Relaxed structures from a DFT study of Sr in place of Hf paired with a vacancy of O at the 180° domain wall on (100) in polar orthorhombic (Pca21) Hf0.5Zr0.5O2

They can include metastable forms and reference structures, such as a clean host or a free molecule. Learned potentials proposed many of the starting structures, and made any amorphous part.

The defect with the wall at one place (Hf31O127SrZr32), relaxed in r2SCAN+rVV10:
191
Lattice="5.0629 5.039 0 -5.0629 5.039 0 -0.0854 -0.0874 41.9046" pbc="T T T"
Hf -4.948 4.957 0.178
Hf 0.115 4.954 0.18
O -2.825 5.8 0.594
O 2.242 5.798 0.594
O -1.226 3.447 1.264
O -1.226 8.484 1.263
O 1.289 3.613 1.373
O 1.289 8.651 1.372
O -0.473 0.818 1.93
O -0.474 5.858 1.928
Zr -2.419 4.922 2.459
Zr 2.645 4.922 2.46
Hf 0.069 2.586 2.79
Hf 0.068 7.625 2.788
O -3.104 6.672 3.23
O 1.958 6.672 3.23
O -1.172 3.958 3.861
O 3.891 3.958 3.861
O -3.724 3.945 3.995
O 1.339 3.945 3.995
O -0.598 1.581 4.517
O -0.598 6.62 4.516
Zr -2.459 2.57 5.067
Zr -2.459 7.609 5.067
Hf 0.072 4.91 5.404
Hf 0.072 9.949 5.405
O -3.148 5.883 5.877
O 1.915 5.883 5.876
O -1.189 3.538 6.459
O -1.189 8.577 6.46
O 1.326 3.541 6.617
O 1.326 8.58 6.617
O -0.615 0.869 7.135
O -0.615 5.908 7.135
Zr -2.469 4.914 7.688
Zr 2.594 4.915 7.688
Hf 0.059 2.572 8.021
Hf 0.059 7.612 8.021
O -3.163 6.637 8.501
O 1.9 6.637 8.501
O -1.201 3.938 9.075
O 3.862 3.938 9.075
O -3.748 3.941 9.233
O 1.314 3.941 9.233
O -0.623 1.57 9.758
O -0.623 6.609 9.758
Zr -2.483 2.56 10.306
Zr -2.483 7.599 10.306
Hf 0.05 4.902 10.64
Hf 0.05 9.941 10.64
O -3.166 5.869 11.118
O 1.897 5.869 11.118
O -1.211 3.533 11.692
O -1.211 8.572 11.692
O 1.302 3.525 11.841
O 1.302 8.564 11.841
O -0.619 0.85 12.396
O -0.619 5.889 12.396
Zr -2.491 4.902 12.924
Zr 2.572 4.902 12.924
Hf 0.045 2.566 13.257
Hf 0.045 7.605 13.257
O -3.145 6.658 13.714
O 1.917 6.657 13.714
O -1.23 3.909 14.315
O 3.832 3.909 14.314
O -3.779 3.957 14.428
O 1.284 3.957 14.428
O -0.536 1.606 15.067
O -0.536 6.645 15.067
Zr -2.511 2.545 15.532
Zr 2.552 2.545 15.532
Hf 0.064 4.877 15.855
Hf 0.063 9.915 15.855
O -2.891 5.727 16.224
O 2.171 5.726 16.224
O 1.185 3.319 16.992
O -1.331 3.653 16.98
O 1.184 8.358 16.988
O -1.331 8.692 16.979
O 0.168 0.718 17.709
O 0.167 5.754 17.711
Zr -2.727 4.893 18.138
Zr 2.335 4.892 18.14
Hf -0.172 2.557 18.461
Hf -0.172 7.595 18.461
O -2.14 6.691 18.855
O 2.922 6.692 18.851
O -3.969 3.966 19.538
O 1.094 3.968 19.549
O -1.424 3.917 19.661
O 3.638 3.918 19.654
O 0.46 1.603 20.213
O 0.46 6.637 20.215
Zr 2.348 2.566 20.737
Zr 2.348 7.604 20.735
Hf -0.175 4.899 21.074
Hf 4.887 4.902 21.066
O -2.037 5.863 21.526
O 3.022 5.859 21.522
O 1.081 3.525 22.148
O 1.08 8.57 22.113
O -1.433 3.533 22.29
O -1.435 8.563 22.269
O 0.49 0.867 22.805
O 0.499 5.89 22.814
Zr -2.717 4.901 23.348
Zr 2.358 4.906 23.347
Hf -0.174 2.568 23.704
Hf -0.179 7.594 23.681
O -2.017 6.615 24.183
O 3.047 6.631 24.164
O -4 3.925 24.684
O 1.085 3.946 24.785
O -1.452 3.937 24.921
O 3.626 3.954 24.85
O 0.525 1.567 25.437
O 0.465 6.615 25.467
Zr 2.391 2.556 25.969
Zr 2.332 7.624 25.966
Hf -0.162 4.856 26.349
Hf 4.843 4.925 26.272
O 3.06 5.968 26.82
O -1.951 5.928 26.928
O 1.142 8.733 27.246
O 1.087 3.34 27.444
O 3.548 3.633 27.381
O -1.436 3.529 27.585
O 0.627 5.64 28.026
O 0.306 0.767 28.195
Zr -2.806 4.888 28.609
Zr 2.4 4.906 28.571
Hf -0.161 2.582 28.938
Sr -0.239 7.515 28.858
O -2.456 6.646 29.531
O 2.844 6.705 29.515
O -3.927 3.938 30.227
O -1.396 4.024 30.182
O 1.066 4.098 30.158
O 3.558 3.982 30.296
O 0.274 1.729 30.844
Zr 2.313 2.594 31.258
Zr -2.543 2.685 31.275
Hf 4.877 4.912 31.582
Hf -0.167 4.744 31.721
O -1.895 5.929 32.105
O 3.011 5.929 32.138
O 1.145 8.564 32.703
O 1.12 3.516 32.785
O -1.365 3.549 32.853
O -1.389 8.634 32.865
O 0.567 6.001 33.175
O 0.556 0.867 33.375
Zr -2.686 4.969 33.908
Zr 2.418 4.956 33.895
Hf -0.12 7.66 34.221
Hf -0.099 2.557 34.308
O -1.968 6.667 34.73
O 3.12 6.66 34.754
O -3.927 3.969 35.313
O 1.136 3.978 35.319
O -1.382 3.97 35.45
O 3.693 3.969 35.461
O 0.568 6.611 35.929
O 0.577 1.589 36.011
Zr -2.653 2.592 36.525
Zr 2.429 2.603 36.536
Hf -0.115 4.928 36.864
Hf 4.946 4.92 36.88
O -1.96 5.903 37.352
O 3.098 5.898 37.355
O 1.142 3.564 37.928
O 1.137 8.597 37.924
O -1.381 3.545 38.048
O -1.378 8.585 38.058
O 0.52 0.858 38.65
O 0.524 5.91 38.626
Zr -2.626 4.926 39.144
Zr 2.433 4.928 39.147
Hf -0.149 2.594 39.477
Hf -0.147 7.632 39.484
O -2.101 6.728 39.934
O 2.958 6.731 39.931
O -3.847 3.872 40.549
O 1.213 3.873 40.548
O -1.304 4.087 40.646
O 3.758 4.086 40.649
O 0.187 1.682 41.287
O 0.195 6.714 41.283
Zr -2.642 2.538 41.76
Zr 2.418 2.539 41.76

The defect with the wall at one place (Hf31O127SrZr32), relaxed in r2SCAN+rVV10:
191
Lattice="5.0629 5.039 0 -5.0629 5.039 0 -0.0854 -0.0874 41.9046" pbc="T T T"
Hf 0.114 4.923 0.142
Hf 0.112 9.963 0.142
O -2.831 5.773 0.558
O 2.242 5.769 0.556
O -1.22 3.419 1.228
O -1.22 8.458 1.223
O 1.295 3.584 1.336
O 1.296 8.62 1.334
O -0.468 0.79 1.896
O -0.471 5.83 1.891
Zr -2.411 4.892 2.422
Zr 2.654 4.894 2.423
Hf 0.08 2.557 2.753
Hf 0.08 7.594 2.751
O -3.091 6.644 3.193
O 1.971 6.643 3.196
O -1.156 3.932 3.827
O 3.907 3.929 3.816
O -3.707 3.918 3.954
O 1.355 3.917 3.961
O -0.581 1.554 4.48
O -0.579 6.589 4.481
Zr -2.438 2.547 5.031
Zr -2.437 7.584 5.029
Hf 0.096 4.883 5.372
Hf 0.096 9.926 5.364
O -3.12 5.855 5.84
O 1.938 5.859 5.843
O -1.161 3.511 6.436
O -1.159 8.555 6.401
O 1.354 3.516 6.589
O 1.356 8.547 6.569
O -0.58 0.857 7.097
O -0.588 5.88 7.105
Zr -2.439 4.892 7.646
Zr 2.636 4.887 7.647
Hf 0.095 2.552 8.002
Hf 0.099 7.578 7.978
O -3.134 6.612 8.469
O 1.931 6.597 8.489
O 3.922 3.908 8.978
O -1.163 3.93 9.079
O -3.705 3.939 9.15
O 1.373 3.921 9.221
O -0.61 1.55 9.733
O -0.549 6.599 9.761
Zr -2.47 2.543 10.268
Zr -2.411 7.611 10.264
Hf 0.083 4.844 10.647
Hf -4.922 4.912 10.57
O -3.146 5.96 11.122
O 1.869 5.918 11.229
O -1.221 8.723 11.543
O -1.164 3.331 11.741
O -3.627 3.622 11.681
O 1.357 3.519 11.885
O -0.712 5.635 12.317
O -0.385 0.757 12.494
Zr -2.481 4.898 12.87
Zr 2.727 4.879 12.909
Hf 0.081 2.571 13.235
Sr 0.159 7.505 13.159
O 2.381 6.64 13.829
O -2.922 6.696 13.816
O 3.847 3.93 14.526
O 1.316 4.019 14.481
O -1.147 4.095 14.455
O -3.639 3.974 14.598
O -0.354 1.725 15.143
Zr -2.393 2.587 15.558
Zr 2.461 2.68 15.575
Hf -4.958 4.907 15.881
Hf 0.085 4.739 16.02
O -3.096 5.926 16.439
O 1.808 5.928 16.403
O -1.228 8.561 17.001
O -1.204 3.513 17.083
O 1.283 3.548 17.155
O 1.306 8.633 17.169
O -0.654 5.998 17.47
O -0.644 0.865 17.67
Zr -2.501 4.954 18.196
Zr 2.603 4.967 18.209
Hf 0.033 7.655 18.519
Hf 0.013 2.553 18.606
O 1.877 6.66 19.032
O -3.211 6.654 19.056
O -1.22 3.975 19.617
O 3.842 3.967 19.61
O -3.778 3.961 19.768
O 1.297 3.962 19.757
O -0.664 6.604 20.217
O -0.673 1.582 20.299
Zr -2.517 2.599 20.84
Zr 2.565 2.587 20.829
Hf -5.031 4.92 21.177
Hf 0.029 4.928 21.16
O -3.196 5.904 21.658
O 1.862 5.91 21.654
O -1.226 3.558 22.223
O -1.221 8.591 22.219
O 1.29 3.558 22.376
O 1.288 8.599 22.385
O -0.649 0.884 22.912
O -0.654 5.937 22.889
Zr -2.502 4.937 23.454
Zr 2.558 4.934 23.451
Hf 0.032 2.592 23.786
Hf 0.03 7.629 23.792
O -3.185 6.664 24.269
O 1.876 6.66 24.269
O -1.225 3.959 24.838
O 3.836 3.957 24.839
O -3.774 3.964 24.99
O 1.288 3.966 24.987
O -0.63 1.601 25.545
O -0.634 6.635 25.54
Zr -2.501 2.586 26.071
Zr 2.56 2.587 26.071
Hf -5.026 4.923 26.405
Hf 0.037 4.922 26.406
O -3.151 5.867 26.864
O 1.911 5.868 26.864
O -1.234 3.575 27.461
O -1.234 8.613 27.46
O 1.28 3.529 27.576
O 1.28 8.568 27.576
O -0.538 0.837 28.217
O -0.538 5.877 28.216
Zr -2.511 4.935 28.679
Zr 2.552 4.934 28.68
Hf 0.066 2.603 29.005
Hf 0.067 7.643 29.005
O -2.891 6.793 29.371
O 2.173 6.792 29.372
O -1.324 3.825 30.126
O 3.739 3.825 30.125
O -3.87 4.157 30.141
O 1.192 4.157 30.14
O 0.17 1.72 30.859
O 0.17 6.76 30.859
Zr -2.714 2.58 31.287
Zr 2.349 2.579 31.287
Hf -0.159 4.917 31.61
Hf 4.903 4.916 31.61
O -2.13 5.817 31.999
O 2.932 5.817 31.999
O 1.111 3.501 32.693
O 1.111 8.54 32.694
O -1.406 3.551 32.803
O -1.406 8.59 32.803
O 0.476 0.825 33.365
O 0.476 5.864 33.365
Zr -2.693 4.9 33.885
Zr 2.37 4.9 33.885
Hf -0.154 2.567 34.219
Hf -0.154 7.606 34.219
O -2.018 6.644 34.668
O 3.044 6.644 34.668
O -3.954 3.935 35.283
O 1.109 3.935 35.283
O -1.407 3.934 35.421
O 3.656 3.934 35.421
O 0.515 1.572 35.964
O 0.515 6.611 35.964
Zr -2.678 2.556 36.497
Zr 2.385 2.556 36.497
Hf -0.139 4.894 36.837
Hf -0.139 9.932 36.837
O -1.999 5.857 37.304
O 3.065 5.857 37.304
O 1.122 3.529 37.893
O 1.122 8.568 37.894
O -1.399 3.509 38.016
O -1.399 8.547 38.016
O 0.497 0.825 38.609
O 0.495 5.863 38.608
Zr -2.643 4.891 39.111
Zr 2.419 4.891 39.11
Hf -0.162 2.56 39.444
Hf -0.16 7.6 39.444
O -2.118 6.697 39.892
O 2.94 6.7 39.886
O -3.855 3.839 40.515
O 1.207 3.836 40.515
O -1.312 4.055 40.612
O 3.751 4.055 40.608
O 0.177 6.684 41.248
O 0.163 1.648 41.251
Zr -2.639 2.508 41.723
Zr 2.422 2.51 41.724

The defect with the wall at one place (Hf31O127SrZr32), relaxed in r2SCAN+rVV10:
191
Lattice="5.0629 5.039 0 -5.0629 5.039 0 -0.0854 -0.0874 41.9046" pbc="T T T"
Hf -4.952 4.949 0.167
Hf 0.111 4.949 0.167
O -2.828 5.792 0.581
O 2.235 5.792 0.581
O -1.23 3.439 1.251
O -1.23 8.478 1.251
O 1.286 3.605 1.36
O 1.286 8.644 1.36
O -0.478 0.811 1.917
O -0.478 5.85 1.917
Zr -2.423 4.915 2.447
Zr 2.64 4.915 2.447
Hf 0.064 2.579 2.776
Hf 0.064 7.618 2.776
O -3.109 6.665 3.217
O 1.954 6.665 3.217
O -1.176 3.951 3.848
O 3.887 3.951 3.848
O -3.728 3.938 3.982
O 1.335 3.938 3.982
O -0.602 1.574 4.503
O -0.602 6.613 4.504
Zr -2.464 2.563 5.054
Zr -2.464 7.602 5.054
Hf 0.067 4.904 5.391
Hf 0.067 9.943 5.391
O -3.152 5.876 5.863
O 1.911 5.876 5.863
O -1.194 3.531 6.447
O -1.194 8.57 6.446
O 1.321 3.535 6.604
O 1.321 8.573 6.604
O -0.62 0.862 7.122
O -0.62 5.901 7.122
Zr -2.474 4.908 7.675
Zr 2.589 4.908 7.675
Hf 0.053 2.566 8.008
Hf 0.053 7.605 8.008
O -3.168 6.631 8.488
O 1.894 6.631 8.488
O -1.206 3.932 9.062
O 3.856 3.932 9.062
O -3.754 3.935 9.219
O 1.309 3.934 9.221
O -0.629 1.563 9.745
O -0.629 6.603 9.746
Zr -2.489 2.554 10.293
Zr -2.489 7.592 10.293
Hf 0.044 4.896 10.628
Hf 0.044 9.935 10.627
O -3.173 5.863 11.105
O 1.891 5.863 11.105
O -1.218 3.528 11.68
O -1.218 8.566 11.679
O 1.296 3.521 11.83
O 1.295 8.557 11.827
O -0.627 0.844 12.382
O -0.625 5.883 12.383
Zr -2.498 4.897 12.911
Zr 2.565 4.896 12.911
Hf 0.039 2.56 13.244
Hf 0.038 7.599 13.244
O -3.149 6.654 13.7
O 1.908 6.652 13.701
O -1.238 3.905 14.303
O 3.823 3.901 14.3
O 1.275 3.949 14.421
O -3.788 3.956 14.41
O -0.541 1.602 15.048
O -0.545 6.635 15.059
Zr -2.518 2.541 15.515
Zr 2.541 2.539 15.522
Hf 0.061 4.871 15.846
Hf 0.048 9.909 15.841
O -2.906 5.724 16.214
O 2.174 5.718 16.205
O 1.178 3.313 16.998
O -1.337 3.652 16.973
O 1.174 8.35 16.958
O -1.339 8.676 16.961
O 0.144 0.729 17.691
O 0.186 5.741 17.71
Zr -2.745 4.88 18.119
Zr 2.323 4.895 18.126
Hf -0.179 7.583 18.446
Hf -0.185 2.558 18.465
O 2.905 6.696 18.839
O -2.135 6.664 18.859
O -4.001 3.956 19.476
O 3.625 3.936 19.594
O 1.09 3.974 19.58
O -1.449 3.921 19.666
O 0.469 1.6 20.216
O 0.407 6.651 20.255
Zr 2.372 2.559 20.719
Zr 2.315 7.634 20.721
Hf 4.833 4.919 21.024
Hf -0.175 4.857 21.103
O 3.021 5.952 21.54
O -1.991 5.913 21.654
O 1.131 8.729 22.013
O 3.537 3.632 22.129
O 1.083 3.338 22.209
O -1.446 3.525 22.332
O 0.596 5.628 22.793
O 0.278 0.763 22.948
Zr 2.383 4.904 23.319
Zr -2.818 4.886 23.362
Sr -0.25 7.518 23.612
Hf -0.17 2.581 23.688
O -2.472 6.648 24.276
O 2.823 6.705 24.261
O -1.407 4.022 24.931
O 1.058 4.099 24.913
O -3.937 3.941 24.979
O 3.546 3.981 25.048
O 0.26 1.73 25.594
Zr 2.302 2.594 26.008
Zr -2.553 2.683 26.025
Hf 4.866 4.912 26.332
Hf -0.177 4.744 26.472
O -1.902 5.931 26.852
O 3.004 5.93 26.889
O 1.111 3.515 27.535
O 1.136 8.563 27.451
O -1.375 3.551 27.607
O -1.399 8.636 27.619
O 0.562 6.001 27.92
O 0.552 0.867 28.12
Zr 2.409 4.957 28.647
Zr -2.696 4.969 28.66
Hf -0.125 7.658 28.97
Hf -0.105 2.555 29.056
O -1.968 6.662 29.482
O 3.12 6.655 29.507
O -3.934 3.968 30.061
O 1.129 3.977 30.068
O -1.389 3.963 30.209
O 3.685 3.963 30.219
O 0.583 1.583 30.748
O 0.573 6.604 30.666
Zr -2.658 2.587 31.28
Zr 2.426 2.599 31.29
Hf -0.12 4.929 31.611
Hf 4.94 4.921 31.627
O -1.952 5.912 32.106
O 3.107 5.906 32.11
O 1.134 3.558 32.673
O 1.129 8.592 32.669
O -1.382 3.56 32.829
O -1.38 8.6 32.838
O 0.567 5.94 33.335
O 0.562 0.887 33.358
Zr -2.649 4.934 33.903
Zr 2.41 4.938 33.906
Hf -0.122 2.591 34.236
Hf -0.12 7.628 34.242
O -1.959 6.655 34.724
O 3.101 6.659 34.724
O -3.926 3.956 35.289
O 1.134 3.958 35.288
O -1.38 3.963 35.446
O 3.682 3.962 35.448
O 0.554 1.591 35.981
O 0.557 6.625 35.977
Zr -2.651 2.584 36.521
Zr 2.409 2.583 36.521
Hf -0.12 4.922 36.86
Hf 4.943 4.924 36.859
O -1.971 5.888 37.339
O 3.092 5.888 37.339
O 1.137 3.559 37.912
O 1.136 8.597 37.911
O -1.384 3.537 38.041
O -1.384 8.576 38.042
O 0.515 0.855 38.632
O 0.515 5.894 38.63
Zr -2.632 4.917 39.135
Zr 2.431 4.917 39.135
Hf -0.153 2.586 39.468
Hf -0.153 7.625 39.468
O -2.109 6.723 39.918
O 2.954 6.723 39.919
O -3.853 3.864 40.536
O 1.21 3.864 40.536
O -1.309 4.079 40.636
O 3.754 4.079 40.636
O 0.182 1.672 41.274
O 0.182 6.711 41.274
Zr -2.646 2.531 41.747
Zr 2.417 2.531 41.747

The defect with the wall at one place (Hf31O127SrZr32), relaxed in r2SCAN+rVV10:
191
Lattice="5.0629 5.039 0 -5.0629 5.039 0 -0.0854 -0.0874 41.9046" pbc="T T T"
Hf -4.954 4.948 0.166
Hf 0.109 4.948 0.166
O -2.827 5.792 0.58
O 2.236 5.792 0.58
O -1.229 3.442 1.251
O -1.229 8.481 1.251
O 1.286 3.607 1.359
O 1.286 8.645 1.359
O -0.476 0.813 1.917
O -0.477 5.853 1.916
Zr -2.423 4.919 2.446
Zr 2.64 4.919 2.446
Hf 0.065 2.582 2.776
Hf 0.065 7.621 2.776
O -3.107 6.67 3.216
O 1.956 6.669 3.216
O -1.174 3.957 3.847
O 3.889 3.957 3.847
O -3.727 3.943 3.982
O 1.336 3.943 3.982
O -0.601 1.581 4.502
O -0.601 6.62 4.503
Zr -2.461 2.571 5.054
Zr -2.461 7.61 5.054
Hf 0.07 4.911 5.391
Hf 0.07 9.95 5.391
O -3.151 5.885 5.863
O 1.912 5.885 5.863
O -1.191 3.541 6.445
O -1.191 8.579 6.445
O 1.325 3.545 6.605
O 1.325 8.584 6.604
O -0.618 0.873 7.12
O -0.618 5.912 7.12
Zr -2.471 4.92 7.675
Zr 2.592 4.92 7.675
Hf 0.056 2.577 8.008
Hf 0.056 7.615 8.007
O -3.168 6.641 8.489
O 1.895 6.641 8.489
O -1.203 3.945 9.06
O 3.86 3.945 9.06
O -3.75 3.945 9.223
O 1.313 3.944 9.224
O -0.631 1.575 9.738
O -0.632 6.614 9.739
Zr -2.484 2.568 10.294
Zr 2.579 2.568 10.294
Hf 0.045 4.912 10.627
Hf 0.045 9.951 10.626
O -3.179 5.885 11.11
O 1.886 5.884 11.109
O -1.213 3.543 11.678
O -1.214 8.583 11.678
O 1.301 3.542 11.842
O 1.3 8.579 11.838
O -0.639 0.872 12.363
O -0.637 5.911 12.363
Zr -2.496 4.918 12.913
Zr 2.568 4.919 12.913
Hf 0.039 2.575 13.248
Hf 0.037 7.616 13.245
O -3.177 6.647 13.725
O 1.879 6.647 13.723
O -1.224 3.942 14.298
O 3.838 3.941 14.297
O -3.776 3.955 14.444
O 1.292 3.945 14.454
O -0.631 1.584 14.998
O -0.634 6.622 15.002
Zr -2.504 2.57 15.527
Zr 2.563 2.572 15.532
Hf 0.036 4.908 15.864
Hf 0.027 9.945 15.865
O 1.913 5.849 16.313
O -3.167 5.857 16.325
O -1.239 3.556 16.922
O -1.243 8.605 16.916
O 1.266 8.542 17.019
O 1.276 3.519 17.055
O -0.565 0.848 17.679
O -0.535 5.852 17.67
Zr -2.519 4.909 18.119
Zr 2.529 4.935 18.145
Hf 0.076 2.589 18.478
Hf 0.038 7.628 18.468
O -2.864 6.77 18.832
O 2.093 6.771 18.847
O 3.727 3.855 19.55
O -3.899 4.16 19.547
O -1.345 3.796 19.591
O 1.188 4.141 19.655
O 0.199 1.718 20.339
O 0.063 6.752 20.36
Zr 2.322 7.658 20.738
Zr 2.371 2.554 20.751
Hf 4.856 4.922 21.045
Hf -0.181 4.874 21.103
O 2.907 5.907 21.494
O -2.129 5.829 21.602
O 1.138 8.681 22.049
O 3.557 3.64 22.129
O 1.125 3.303 22.253
O -1.426 3.512 22.32
O 0.528 5.567 22.833
O 0.242 0.73 22.973
Zr 2.368 4.887 23.317
Zr -2.815 4.856 23.377
Sr -0.241 7.509 23.62
Hf -0.163 2.567 23.689
O -2.472 6.63 24.267
O 2.781 6.698 24.251
O -1.407 3.996 24.929
O 1.06 4.077 24.928
O -3.939 3.931 24.992
O 3.542 3.967 25.045
O 0.253 1.715 25.597
Zr 2.301 2.579 26.006
Zr -2.558 2.663 26.027
Hf 4.861 4.897 26.334
Hf -0.18 4.724 26.473
O -1.908 5.911 26.849
O 2.996 5.911 26.888
O 1.109 3.495 27.539
O 1.133 8.543 27.457
O -1.378 3.533 27.608
O -1.402 8.618 27.617
O 0.555 5.982 27.924
O 0.545 0.848 28.123
Zr 2.404 4.94 28.648
Zr -2.7 4.952 28.659
Hf -0.129 7.642 28.971
Hf -0.108 2.539 29.057
O -1.974 6.646 29.481
O 3.113 6.64 29.506
O -3.938 3.954 30.063
O 1.125 3.963 30.07
O -1.393 3.948 30.209
O 3.682 3.948 30.218
O 0.567 6.592 30.668
O 0.577 1.57 30.75
Zr -2.662 2.575 31.279
Zr 2.422 2.586 31.29
Hf -0.124 4.915 31.611
Hf -0.127 9.946 31.628
O -1.956 5.899 32.106
O 3.102 5.893 32.109
O 1.131 3.546 32.674
O 1.126 8.58 32.67
O -1.386 3.548 32.829
O -1.384 8.588 32.838
O 0.562 5.927 33.336
O 0.557 0.874 33.359
Zr -2.652 4.924 33.903
Zr 2.407 4.927 33.905
Hf -0.125 2.58 34.236
Hf -0.123 7.618 34.242
O -1.963 6.646 34.724
O 3.097 6.649 34.724
O -3.93 3.947 35.289
O 1.131 3.949 35.288
O -1.383 3.954 35.445
O 3.679 3.954 35.448
O 0.551 1.583 35.981
O 0.554 6.617 35.977
Zr -2.654 2.577 36.521
Zr 2.406 2.576 36.521
Hf -0.122 4.914 36.859
Hf 4.941 4.916 36.859
O -1.973 5.882 37.338
O 3.089 5.882 37.339
O 1.135 3.553 37.912
O 1.134 8.592 37.911
O -1.386 3.531 38.041
O -1.387 8.57 38.041
O 0.512 0.85 38.631
O 0.512 5.889 38.63
Zr -2.634 4.914 39.135
Zr 2.429 4.914 39.135
Hf -0.154 2.582 39.468
Hf -0.154 7.621 39.467
O -2.112 6.72 39.918
O 2.951 6.72 39.918
O -3.854 3.862 40.536
O 1.208 3.862 40.536
O -1.31 4.077 40.635
O 3.753 4.077 40.635
O 0.179 1.671 41.274
O 0.18 6.71 41.274
Zr -2.646 2.532 41.747
Zr 2.417 2.532 41.747

The defect with the wall at one place (Hf31O127SrZr32), relaxed in r2SCAN+rVV10:
191
Lattice="5.0629 5.039 0 -5.0629 5.039 0 -0.0854 -0.0874 41.9046" pbc="T T T"
Hf -4.94 4.929 0.168
Hf 0.123 4.929 0.168
O -2.817 5.771 0.581
O 2.246 5.772 0.581
O -1.221 3.422 1.253
O -1.221 8.461 1.253
O 1.295 3.587 1.361
O 1.295 8.625 1.361
O -0.469 0.793 1.917
O -0.469 5.832 1.917
Zr -2.417 4.9 2.447
Zr 2.646 4.9 2.447
Hf 0.069 2.563 2.776
Hf 0.069 7.602 2.776
O -3.105 6.649 3.217
O 1.958 6.649 3.217
O -1.174 3.936 3.849
O 3.889 3.936 3.849
O -3.727 3.924 3.984
O 1.336 3.924 3.984
O -0.604 1.56 4.502
O -0.604 6.599 4.502
Zr -2.464 2.551 5.055
Zr -2.464 7.59 5.055
Hf 0.065 4.89 5.391
Hf 0.065 9.929 5.391
O -3.159 5.867 5.864
O 1.904 5.867 5.864
O -1.199 3.522 6.447
O -1.199 8.561 6.446
O 1.317 3.525 6.607
O 1.316 8.564 6.607
O -0.63 0.854 7.118
O -0.63 5.893 7.118
Zr -2.482 4.902 7.676
Zr 2.581 4.902 7.676
Hf 0.042 2.558 8.007
Hf 0.042 7.597 8.007
O -3.186 6.619 8.491
O 1.877 6.619 8.491
O -1.219 3.925 9.061
O 3.844 3.925 9.06
O -3.767 3.925 9.227
O 1.296 3.925 9.227
O -0.655 1.554 9.735
O -0.655 6.593 9.735
Zr -2.505 2.548 10.296
Zr 2.558 2.547 10.296
Hf 0.022 4.892 10.626
Hf 0.022 9.931 10.625
O -3.208 5.87 11.113
O 1.853 5.87 11.113
O -1.239 3.526 11.679
O -1.239 8.565 11.675
O 1.276 3.526 11.848
O 1.276 8.563 11.847
O -0.677 0.859 12.352
O -0.677 5.896 12.354
Zr -2.525 4.902 12.916
Zr 2.538 4.903 12.915
Hf 0.001 2.558 13.245
Hf 0.002 7.594 13.245
O -3.23 6.619 13.731
O 1.833 6.618 13.734
O -1.259 3.923 14.3
O 3.804 3.92 14.289
O -3.807 3.925 14.463
O 1.254 3.926 14.47
O -0.698 1.552 14.97
O -0.696 6.588 14.975
Zr -2.545 2.548 15.534
Zr 2.518 2.547 15.534
Hf -0.018 4.89 15.869
Hf -0.018 9.932 15.86
O -3.245 5.865 16.349
O 1.811 5.872 16.355
O -1.28 3.528 16.927
O -1.277 8.571 16.895
O 1.234 3.522 17.092
O 1.234 8.551 17.076
O -0.71 0.872 17.589
O -0.717 5.894 17.608
Zr -2.57 4.903 18.147
Zr 2.506 4.9 18.149
Hf -0.037 2.562 18.5
Hf -0.028 7.588 18.481
O -3.262 6.627 18.968
O 1.794 6.606 18.995
O 3.784 3.909 19.475
O -1.302 3.936 19.565
O 1.231 3.947 19.716
O -3.85 3.959 19.655
O -0.738 1.55 20.23
O -0.69 6.613 20.294
Zr -2.61 2.564 20.771
Zr 2.505 2.586 20.755
Hf -0.007 9.953 21.082
Hf -0.065 4.854 21.151
O -3.284 5.956 21.629
O 1.732 5.951 21.754
O 3.675 3.718 22.036
O -1.298 3.338 22.189
O 1.285 8.664 22.192
O 1.229 3.529 22.316
O -0.72 5.53 22.945
O -0.631 0.787 23.053
Zr -2.587 4.873 23.369
Zr 2.502 4.907 23.409
Hf 0.063 2.555 23.691
Sr -0.075 7.557 23.667
O -2.898 6.793 24.116
O 1.954 6.539 24.555
O -1.325 3.73 24.877
O 1.129 4.109 24.909
O -3.808 4.171 25.019
O 3.62 3.896 25.076
O 0.194 1.745 25.656
Zr 2.303 2.558 26.009
Zr -2.581 2.626 26.074
Hf -0.118 4.72 26.413
Hf 4.927 4.909 26.356
O -1.796 5.918 26.65
O 3.1 5.908 26.952
O 1.166 3.495 27.514
O 1.176 8.53 27.467
O -1.319 3.586 27.636
O -1.348 8.604 27.644
O 0.61 5.961 27.907
O 0.676 0.867 28.107
Zr 2.457 4.92 28.647
Zr -2.639 4.915 28.681
Hf -0.064 2.532 29.039
Hf -0.079 7.609 28.965
O -1.904 6.611 29.453
O 3.18 6.619 29.522
O -3.881 3.936 30.052
O 1.167 3.933 30.061
O -1.345 3.923 30.233
O 3.731 3.914 30.233
O 0.634 1.542 30.736
O 0.626 6.566 30.669
Zr -2.611 2.549 31.287
Zr 2.462 2.563 31.288
Hf -0.076 4.896 31.613
Hf -0.083 9.93 31.626
O -1.907 5.882 32.103
O 3.154 5.874 32.119
O 1.176 3.526 32.67
O 1.167 8.564 32.666
O -1.343 3.531 32.84
O -1.344 8.569 32.845
O 0.608 5.909 33.339
O 0.603 0.86 33.358
Zr -2.614 4.905 33.904
Zr 2.448 4.904 33.91
Hf -0.088 2.559 34.239
Hf -0.086 7.597 34.242
O -1.925 6.625 34.727
O 3.137 6.627 34.73
O -3.895 3.927 35.287
O 1.165 3.928 35.288
O -1.35 3.934 35.45
O 3.713 3.932 35.452
O 0.586 1.561 35.984
O 0.587 6.596 35.98
Zr -2.624 2.558 36.523
Zr 2.437 2.556 36.524
Hf -0.094 4.896 36.861
Hf -0.094 9.936 36.861
O -1.945 5.863 37.342
O 3.118 5.863 37.343
O 1.16 3.533 37.913
O 1.16 8.572 37.911
O -1.361 3.513 38.044
O -1.362 8.551 38.044
O 0.536 0.831 38.635
O 0.536 5.87 38.634
Zr -2.612 4.894 39.137
Zr 2.451 4.894 39.136
Hf -0.134 2.562 39.47
Hf -0.134 7.601 39.469
O -2.092 6.7 39.921
O 2.971 6.701 39.921
O -3.838 3.843 40.537
O 1.225 3.843 40.538
O -1.293 4.057 40.638
O 3.77 4.057 40.638
O 0.198 1.653 41.277
O 0.198 6.692 41.277
Zr -2.634 2.511 41.748
Zr 2.429 2.512 41.748
